{"compound": "(100) GaO6PtTa surface", "space_group": "P4_2nm, No. 102", "system": "outermost layer 3 O, subsurface PtGaTa, from the bulk band edges", "method": "DFT (r2SCAN)", "electron affinity χ [eV]": 6.18}
{"compound": "(100) BaF6Mg2 surface", "space_group": "P4/mmm, No. 123", "system": "outermost layer Mg2F4, subsurface BaF2, from the bulk band edges", "method": "hybrid DFT (HSE06)", "electron affinity χ [eV]": 0.09}
{"compound": "(010) farringtonite-type Co2MgO8P2 surface", "system": "outermost layer CoO (out of CoO2), subsurface PO, O (out of CoO2) and O, from the bulk band edges", "method": "r2SCAN+U", "electron affinity χ [eV]": 1.04}
{"compound": "BiSbTe3", "space_group": "P21/m", "system": "(10-2) surface, ending in Te over BiTe, Sb and Te, from the bulk band edges", "method": "hybrid DFT (HSE06)", "electron affinity χ [eV]": 4.49}
{"compound": "ScGa3N4", "space_group": "Cm", "system": "(010) surface, ending in ScGa3N4 over ScGa3N4, from the bulk band edges", "method": "DFT (r2SCAN)", "electron affinity χ [eV]": 2.71}
{"compound": "Fe10O11", "space_group": "P-1", "system": "(101) surface, ending in O over Fe, from the bulk band edges", "method": "r2SCAN+U", "electron affinity χ [eV]": 3.50}
{"compound": "(110) AsBa3N surface", "space_group": "C2/m, No. 12", "system": "outermost layer BaAs, subsurface 2 Ba, from the bulk band edges", "method": "hybrid DFT (HSE06)", "electron affinity χ [eV]": 1.44}
{"compound": "(11-20) B6HfO18Sr7 surface", "space_group": "R-3, No. 148", "system": "outermost layer O, subsurface half a layer of Sr and Sr, from the bulk band edges", "method": "hybrid DFT (HSE06)", "electron affinity χ [eV]": -0.93}
{"compound": "(21-30) gamma-MnS surface", "space_group": "P6_3mc, No. 186", "system": "outermost layer MnS, subsurface MnS, from the bulk band edges", "method": "DFT (r2SCAN)", "electron affinity χ [eV]": 3.62}
{"compound": "(10-11) FeNiSb2Ti2 surface", "space_group": "R3m, No. 160", "system": "outermost layer Ni, subsurface Sb, from the bulk band edges", "method": "DFT (r2SCAN)", "electron affinity χ [eV]": 3.32}
{"compound": "(-112) Cr2O14P4Sr surface", "space_group": "P-1, No. 2", "system": "outermost layer O, subsurface half a layer of O and O, from the bulk band edges", "method": "r2SCAN+U", "electron affinity χ [eV]": 5.04}
{"compound": "(101) ordered K0.75Li0.25Si surface", "space_group": "Pnma, No. 62", "system": "outermost layer 2 K, subsurface K, from the bulk band edges", "method": "hybrid DFT (HSE06)", "electron affinity χ [eV]": 0.85}